DFT results

formula  system  method  formation energy per atom [eV/atom]
Sb$_{2}$Te$_{2}$S  free-standing 2D crystal  PET-MAD-S 1.6 (machine-learned potential)  -0.12